Compound & Symmetry & System & Functional & Remark & Result \\
\hline
La3Te2S2 & C2/m & - & r2SCAN & - & DOS within ~0.2 eV of EF 0.315 states/eV per atom \\
Mo2AlC MAX phase & - & - & r²SCAN+rVV10 & - & DOS within ~0.2 eV of EF 0.443 states/eV per atom \\
Ag4SeO5 & I4/m & on the lattice of Ag4TeO5 & SG4 & - & DOS within ~0.2 eV of EF 0.379 states/eV per atom \\
Pd2Pt6In & Imm2 & - & HSE06 & - & DOS within ~0.2 eV of EF 0.756 states/eV per atom \\
SrLaSn4 & P2/m & - & WC & doubtful & DOS within ~0.2 eV of EF 0.486 states/eV per atom \\
TaCo & Pm-3m & -3% biaxial strain in the (001) plane & HSE06 & not the ground state & DOS within ~0.2 eV of EF 0.220 states/eV per atom; spin polarization near the Fermi level 26.68 %; max. atomic spin moment ms 1.846 μ_B \\
diniobium carbide & P-3m1 & +2% biaxial strain in the (11-20) plane & HSEsol & - & DOS within ~0.2 eV of EF 0.190 states/eV per atom; mean magnitude of the group velocity on the Fermi surface 3.426 10⁵ m/s; strain energy 15.71 meV per atom; half-trace of the in-plane stress tensor (compression negative) 9.264 GPa \\
SnRe2S5Te & P3m1 & - & HSE06+D3(BJ) & - & DOS within ~0.2 eV of EF 0.264 states/eV per atom \\
MgScSi6 & P4/mmm & on the lattice of MgScGa6 & PBEsol & - & DOS within ~0.2 eV of EF 0.366 states/eV per atom \\
TiMn2Te6 & C2/m & - & TM & - & DOS within ~0.2 eV of EF 0.487 states/eV per atom; spin polarization near the Fermi level -32.75 %; max. atomic spin moment ms 2.831 μ_B \\
zinc-blende cobalt mononitride & - & +1% biaxial strain in the (110) plane & rSCAN & - & DOS within ~0.2 eV of EF 0.724 states/eV per atom; mean magnitude of the group velocity on the Fermi surface 4.925 10⁵ m/s \\
NbMoAl6 & P4/mmm & -1.5% uniaxial strain along [001] & HSE06 & - & DOS within ~0.2 eV of EF 0.313 states/eV per atom; strain energy 3.119 meV per atom; stress along the uniaxial loading direction (positive for tension) -4.340 GPa \\
Ti6AuIn & Pm-3 & at 1.5 GPa & TM & doubtful: the average over energy may be far from the value at the Fermi level itself, and can even change the other way & DOS within ~0.2 eV of EF 1.028 states/eV per atom \\
Ti4Si3Ge & P2/m & +3% uniaxial strain along [100] & r2SCAN & - & DOS within ~0.2 eV of EF 0.542 states/eV per atom; strain energy 4.726 meV per atom; stress along the uniaxial loading direction (positive for tension) 3.068 GPa \\
CsCl-type cobalt monosilicide & - & -1.6% uniaxial strain along [001] & WC & - & DOS within ~0.2 eV of EF 0.852 states/eV per atom; mean magnitude of the group velocity on the Fermi surface 2.548 10⁵ m/s; spin polarization near the Fermi level -51.91 %; max. atomic spin moment ms 0.478 μ_B \\
HfTiNbSn & P4mm & -1.6% biaxial strain in the (001) plane & r2SCAN & - & DOS within ~0.2 eV of EF 0.643 states/eV per atom; mean magnitude of the group velocity on the Fermi surface 4.099 10⁵ m/s; strain energy 6.342 meV per atom; half-trace of the in-plane stress tensor (compression negative) -3.309 GPa \\
inverse Heusler Fe2CoGe & - & +1% uniaxial strain along [001] & PBEsol & - & DOS within ~0.2 eV of EF 0.525 states/eV per atom; mean magnitude of the group velocity on the Fermi surface 3.543 10⁵ m/s; spin polarization near the Fermi level 18.13 %; max. atomic spin moment ms 2.674 μ_B; strain energy 0.454 meV per atom; stress along the uniaxial loading direction (positive for tension) 1.119 GPa \\
HfMnC & P-62m & - & HSE03 & - & DOS within ~0.2 eV of EF 0.191 states/eV per atom \\
MnCu3 & Pm-3m & - & LDA+SOC & not the ground state & DOS within ~0.2 eV of EF 0.879 states/eV per atom; max. atomic spin moment ms 3.437 μ_B; largest absolute orbital contribution to an atom's magnetic moment 0.024 μ_B \\
Ta5Nb4 & I4/mmm & - & r2SCAN & - & DOS within ~0.2 eV of EF 1.333 states/eV per atom \\
TaNb3Mo3Al & R3 & +1.5% biaxial strain in the (11-20) plane, other dimensions held & PBEsol & - & DOS within ~0.2 eV of EF 0.623 states/eV per atom; strain energy 9.858 meV per atom; half-trace of the in-plane stress tensor (compression negative) 6.725 GPa \\
Ta2BSe2 & R-3m & - & LAK & - & DOS within ~0.2 eV of EF 0.280 states/eV per atom \\
LaP2 & Fm-3m & - & AM05 & - & DOS within ~0.2 eV of EF 0.992 states/eV per atom; mean magnitude of the group velocity on the Fermi surface 5.499 10⁵ m/s \\
Ti2TlN & R3m & - & revTPSS & - & DOS within ~0.2 eV of EF 0.600 states/eV per atom; mean magnitude of the group velocity on the Fermi surface 2.573 10⁵ m/s \\
SrPd3Cu2 & P6/mmm & - & r2SCAN & - & DOS within ~0.2 eV of EF 0.383 states/eV per atom \\
ZrNbSi2 & P-6m2 & at 5 GPa & HSE06 & - & DOS within ~0.2 eV of EF 0.355 states/eV per atom; mean magnitude of the group velocity on the Fermi surface 7.154 10⁵ m/s \\
V2Ir5Mn & Amm2 & on the lattice of Ta2Ir5Mn & vdW-DF-cx & - & DOS within ~0.2 eV of EF 0.757 states/eV per atom; spin polarization near the Fermi level -24.11 %; max. atomic spin moment ms 2.818 μ_B \\
LaZnGe & P63/mmc & - & HSE06 & - & DOS within ~0.2 eV of EF 0.521 states/eV per atom; Voigt–Reuss–Hill shear modulus 58.43 GPa; Young's modulus (Voigt–Reuss–Hill average) 139.3 GPa; elastic constant C11 170.7 GPa; elastic constant C12 41.39 GPa; elastic constant C13 37.28 GPa \\
C11b Cr2Al & I4/mmm & - & LDA & - & DOS within ~0.2 eV of EF 0.864 states/eV per atom; mean magnitude of the group velocity on the Fermi surface 2.725 10⁵ m/s \\
CeIrSn3 & I4mm & on the lattice of CeIrGe3 & PBEsol & - & DOS within ~0.2 eV of EF 1.590 states/eV per atom; spin polarization near the Fermi level 58.95 %; max. atomic spin moment ms 0.478 μ_B \\
Sc3Sb2Te & P-3m1 & - & PBEsol & - & DOS within ~0.2 eV of EF 0.376 states/eV per atom; Voigt–Reuss–Hill shear modulus 40.15 GPa; Young's modulus (Voigt–Reuss–Hill average) 101.2 GPa; elastic constant C11 121.0 GPa; elastic constant C12 37.33 GPa; elastic constant C13 52.78 GPa \\
CuIn2Bi & R3m & +1.2% biaxial strain in the (0001) plane & r2SCAN & - & DOS within ~0.2 eV of EF 0.405 states/eV per atom; mean magnitude of the group velocity on the Fermi surface 9.521 10⁵ m/s; half-trace of the in-plane stress tensor (compression negative) 0.922 GPa \\